Calculations on W substituting for Nb (8-fold site) in NaNb3O8 (space group Ibam) (1 in 6) with GGA-PBEsol (remark: doubtful: the moment doesn't fit the electron count, so bands are partly filled on this k-mesh) yield a net μ_spin per cell of 0.780 μB and a largest local spin magnetic moment μ_spin of 0.263 μB.
Calculations on silicon on the carbon site (next to 4 Nb and 2 V) in Nb₄VC₅ (space group C2/m, No. 12) (on 1 of 15 sublattice sites) with GGA-PBEsol yield a ΔE_sub of 2.0 eV.
Calculations on Cr substituting for Fe in Hf2FeIr (space group P4/mmm) (1 in 8) with r2SCAN+rVV10 yield an average DOS within approximately ±0.4 eV of the Fermi level of 0.617 states/eV per atom, a spin polarisation in the vicinity of the Fermi level of 2.89 %, a net μ_spin per cell of 8.978 μB and a largest local spin magnetic moment μ_spin of 2.045 μB.
Calculations on P substituting for N (next to 4 Al and 2 In) in Sc2InAl3N6 (space group Pmm2) (1 in 24) with r²SCAN yield a ΔE_sub of 3.8 eV.
Calculations on ordered PbS₀.₇₅Te₀.₂₅ (space group Cm, No. 8) with r2SCAN+rVV10 yield a calculated largest eigenvalue gap in the neighborhood of the Fermi level of 0.535 eV and a calculated E_LUMO − E_HOMO of 0.535 eV.
With HSE06, we obtain for a neutral In vacancy (next to 2 As and 2 P) in In3Ga3P4As2 (space group Pmm2) (24-atom cell) a calculated largest eigenvalue gap in the neighborhood of the Fermi level of 0.438 eV and a calculated E_LUMO − E_HOMO of 0.000 eV.
Calculations on BaIn₂P₂ (space group C2/m, No. 12) with HSE06 yield a calculated VBM–CBM gap of 0.7 eV.
Calculations on the (010) surface of Fe2Pd6Cu (space group Fmmm) (10.9 Å film) with optB88-vdW yield a net magnetization of 0.9 μB/atom.
With HSE06, we obtain for SrMg5Se2S4 (space group C2) an effective mass of electrons of 0.41 m₀.
With GGA-PBEsol, we obtain for MoNi₈ (space group I4/mmm, No. 139) a formation enthalpy of -0.1 eV per atom.
Calculations on an isolated sheet of TaSnSSe₃ with r²SCAN yield a cell length a of 3.657 angstrom, a b-axis lattice constant of 6.733 angstrom and a thickness excluding van der Waals radii of 3.103 angstrom.
Calculations on ordered In₀.₆₂₅Ga₀.₃₇₅As (space group Pm, No. 6) with HSE06 yield a calculated largest eigenvalue gap in the neighborhood of the Fermi level of 0.546 eV and a calculated E_LUMO − E_HOMO of 0.546 eV.
Calculations on mercury on the silver site in Fr₃Ag₃Sb₂ (space group R-3m, No. 166) (on 1 of 12 sublattice sites) with HSE06 yield a calculated largest eigenvalue gap in the neighborhood of the Fermi level of 1.621 eV and a calculated E_LUMO − E_HOMO of 0.000 eV.
Calculations on Sn₄SbP₂ (space group R-3m, No. 166) with LDA (remark: doubtful: it includes the strain energy of another functional's geometry) yield a formation enthalpy of 0.0 eV per atom.
Calculations on osmium on the iron site in SrRuFeO₆ (space group P312, No. 149) (on 1 of 6 sublattice sites) with GGA-PBEsol (remark: doubtful: a reported test of magnetic order or of stability may not show what is said of it) yield a net μ_spin per cell of 0.191 μB.
Calculations on Li₂ZnSi (space group P6₃/mmc, No. 194) with r²SCAN yield an average DOS within approximately ±0.2 eV of the Fermi level of 0.082 states/eV per atom.